Simulation summary

With r2SCAN-D4/SMD//B3LYP-D4 with no outer waters and a literature proton hydration energy, we obtain for the aqueous half-reaction [Cu(NH2OH)(H2O)5]²⁺ + e⁻ ⇌ [Cu(NH2OH)(H2O)3]⁺ + 2 H2O (ligand, in any protonation state: hydroxylamine) (remark: the same calculation in ωB97M-V/SMD missed its lab check; the method's mean absolute error on like measurements is 0.26 V) a standard reduction potential vs SHE of 0.33 V.

With scalar-relativistic ωB97M-V, we obtain for an isolated pair of neutral Na and Pt atoms (lowest electronic state found, head-on collision, by centre-of-mass energy) (remark: not checked against measurements) a distance of closest approach (at 300 eV) of 0.764 Å, a distance of closest approach (at 1000 eV) of 0.539 Å and a distance of closest approach (at 3000 eV) of 0.371 Å.

Calculations on an O atom (neighbours Ga at 1.92 Å (which has 5 O), In at 2.12 Å (5 O), In at 2.21 Å (6 O), In at 2.44 Å (4 O); 2.79 Å from the defect) at an O vacancy (charge +1; the missing O was bonded to 2 In and 1 Ga; nearest metals In at 2.1 Å, In at 2.3 Å, Ga at 3.3 Å, In at 3.4 Å and In at 3.6 Å) in a-In-Ga-O (cation ratio In:Ga = 1:1) with r²SCAN (remark: a learned potential made the glass; it may ionize in a larger cell; this form is never the stable one in HSE06) yield a net s spin on the atom (in its PAW sphere) of 0.015 electrons and a net p spin on the atom (in its PAW sphere) of 0.039 electrons.

Calculations on the reaction Al-O + HBr → Al-Br + H-O of one molecule with one Al-O bond in Al2O3 with an amorphous structure (lowest-lying among such bonds considered) with rev-vdW-DF2 on r2SCAN+rVV10 geometries (remark: the same calculation in r2SCAN+rVV10 missed its lab check on reaction energies; a learned potential made the glass; the search is unsure in glasses with a metal; the attacked bond doesn't fully break) yield a reaction energy (from the free gas and the empty glass, negative if favourable) of 0.08 eV.

Calculations on cubic zinc-blende GaN with 33.3% of the cations substituted by Zn and 16.7% by Nb (fully relaxed Ga24Zn16Nb8N48 supercell, one special quasi-random structure) with r2SCAN+rVV10 yield a volume per cation site of 23.98 Å³.

With HSE06 at r2SCAN's lattice, we obtain for H in an interstitial position in zircon-type hafnium(IV) silicate (C2h center carrying a charge of -1) a mean distance from H to 2 Si neighbours (for the defect's H) of 1.603 Å.

With RPBE ΔSCF on r2SCAN+rVV10 geometries, we obtain for an N atom (bonded to 2 C and Si, and to Mo of the surface) of intact adsorbed SiMe3(NMe2) on Mo(110) (clean surface) (coverage = 0.89/nm2) (remark: its lab check passed, but had no case like this; at best metastable, as a reacted form is lower) a core-level N 1s binding energy (from the Fermi level, calibrated to one measured line) of 399.66 eV.

Calculations on an unsupported 6-cation-layer HfO2 (010) slab cleaved from the monoclinic P21/c phase (HF adsorbed on both faces, 2 per 26 Å² on each) with r2SCAN+rVV10 (remark: not checked against measurements) yield a surface stress along the cell's 5.09 Å edge (positive if tensile) of -1.11 N/m, a surface stress perpendicular to the cell's 5.09 Å edge (positive if tensile) of -1.24 N/m and a magnitude of the shear surface stress along the cell's 5.09 Å edge of 0.48 N/m.

Calculations on the gas-phase dissociative electron attachment e⁻ + TeCl(NEtMe) → Te(NEtMe)⁻ + Cl with CCSD(T)//ωB97X-D3(BJ) (remark: not checked against measurements) yield a thermochemical threshold energy at 0 K of 1.03 eV.

With PBE0-D3(BJ)//ωB97X-D3(BJ), we obtain for the reactant complex of the gas-phase oxidative addition CoCp(CO) + N2H4 → Co(NH2)2Cp(CO) (triplet) (remark: not checked against measurements) an enthalpy at 298 K relative to the separated reactants of -59.0 kJ/mol.

Calculations on Ta substituting for Pb in tetragonal lead(II) titanate with HSE06 yield a zero phonon line (hole capture at charge +2) of 2.51 eV, a relaxation energy (hole capture at charge +2) of 0.75 eV, a mean phonon energy (hole capture at charge +2) of 72 meV, a lower bound on the Huang Rhys factor (hole capture at charge +2) of 10.5, a classical barrier to nonradiative capture (hole capture at charge +2) of 1.03 eV and an emission peak if radiative (hole capture at charge +2) of 1.76 eV.

With r²SCAN, we obtain for GaN (P63mc) with Se on 2.78% of the N sites (1.2×10²¹ cm⁻³) (periodic array of neutral dopants, at the undoped r2SCAN lattice) (remark: the same calculation in HSE06 missed its lab check) a change from spin-orbit coupling in the optical effective mass (undoped host with as many electrons in rigid bands) of 0.0 %.